crystal & case & method & remark & result \\
\hline
SiH$_{2}$Cl$_{2}$ on the GaN(0001) surface with three F atoms per four top-layer Ga & coverage 0.95 per nm², intact & r2SCAN+rVV10 & the slab has an unscreened polarization field; at best metastable, as a reacted form is lower in r2SCAN+rVV10; a bond of the surface opens & distortion energy of the surface on adsorption 2.75 eV; molecular deformation energy on adsorption 2.57 eV; interaction energy of the deformed adsorbate and surface -6.73 eV; nonlocal dispersion contribution to the adsorption energy -0.39 eV; ΔZPE of adsorption 0.05 eV; maximum adsorbate vibrational wavenumber (harmonic approximation) 2356 1/cm \\
WF$_{6}$ adsorbed on graphite(0001) & coverage 0.77 per nm², intact & r2SCAN+rVV10 & - & distortion energy of the surface on adsorption 0.01 eV; molecular deformation energy on adsorption 0.01 eV; interaction energy of the deformed adsorbate and surface -0.41 eV; nonlocal dispersion contribution to the adsorption energy -0.25 eV \\
SiMe3(NHSiMe3) adsorbed on amorphous HfO2 with 6.7 F per nm² & coverage 0.84 per nm², intact & r2SCAN+rVV10 & one small patch, and a learned potential made the glass; the surface is metastable, as it has a lower form & distortion energy of the surface on adsorption 0.29 eV; molecular deformation energy on adsorption 0.56 eV; interaction energy of the deformed adsorbate and surface -2.41 eV; nonlocal dispersion contribution to the adsorption energy -0.69 eV \\
CCTBA on a clean Pt(111) surface & coverage 0.94 per nm², intact & r2SCAN+rVV10 & the program warned about an electronic state; partly dissociated, with a bond stretched by over 18%; at best metastable, as a reacted form is lower in r2SCAN+rVV10 & distortion energy of the surface on adsorption 0.67 eV; molecular deformation energy on adsorption 6.95 eV; interaction energy of the deformed adsorbate and surface -13.23 eV; nonlocal dispersion contribution to the adsorption energy -1.65 eV \\
N$_{2}$H$_{4}$ adsorbate on Si(111) with a complete Si–Cl termination layer & coverage 0.87 per nm², intact & r2SCAN+rVV10 & - & distortion energy of the surface on adsorption 0.00 eV; molecular deformation energy on adsorption 0.00 eV; interaction energy of the deformed adsorbate and surface -0.22 eV; nonlocal dispersion contribution to the adsorption energy -0.11 eV; ΔZPE of adsorption 0.02 eV; maximum adsorbate vibrational wavenumber (harmonic approximation) 3547 1/cm \\
CHF$_{3}$/bixbyite-Y$_{2}$O$_{3}$(111) (clean surface) & coverage 0.52 per nm², intact & r2SCAN+rVV10 & - & distortion energy of the surface on adsorption 0.04 eV; molecular deformation energy on adsorption 0.06 eV; interaction energy of the deformed adsorbate and surface -0.87 eV; nonlocal dispersion contribution to the adsorption energy -0.20 eV; ΔZPE of adsorption 0.02 eV; maximum adsorbate vibrational wavenumber (harmonic approximation) 3067 1/cm \\
ZrCp(NMe2)3 adsorbed on bare β-Si3N4(0001) & coverage 0.67 per nm², intact & r2SCAN+rVV10 & partly dissociated, with a bond stretched by over 18%; the surface is metastable, as it has a lower form & distortion energy of the surface on adsorption 3.00 eV; molecular deformation energy on adsorption 6.00 eV; interaction energy of the deformed adsorbate and surface -16.68 eV; nonlocal dispersion contribution to the adsorption energy -1.11 eV \\
MgCp2 adsorbed on bare wurtzite ZnO(10-10) & coverage 0.75 per nm², intact & r2SCAN+rVV10 & partly dissociated, with a bond stretched by over 18% & distortion energy of the surface on adsorption 1.45 eV; molecular deformation energy on adsorption 2.82 eV; interaction energy of the deformed adsorbate and surface -7.49 eV; nonlocal dispersion contribution to the adsorption energy -0.74 eV \\